SrCaCuGe2Si [Fmmm]; r2SCAN meta-GGA; absorption of a small sphere in water (400 to 700 nm): 10 μm²/μm³; absorption of a small sphere in water (700 to 1350 nm): 6.0 μm²/μm³